Simulation summary

Compound	Case	Theory	Remark	Favoured charge state with the Fermi energy at the 4H-SiC VBM [e]	Thermodynamically stable charge state with the Fermi level at the 4H-SiC CBM [e]
C_i near the SiO2/4H-SiC(0001) and (000-1) interfaces (structure model 3)	0.9 Å into the amorphous SiO2 from interface 1, the Si face, (0001), of 4H-SiC against SiO2, bonded to 1 C + 1 H at charge +2, bonded to 1 C + 1 H + 1 Si at charge -2	HSE06 hybrid DFT	one site in one model; shallow levels aren't counted; the defect moves or rebonds away from this site	2	0.00